Simulation summary

According to r²SCANh, CrIn₇Cu₈Se₈S₈ (space group C2) has a formation enthalpy of -0.63 eV/atom.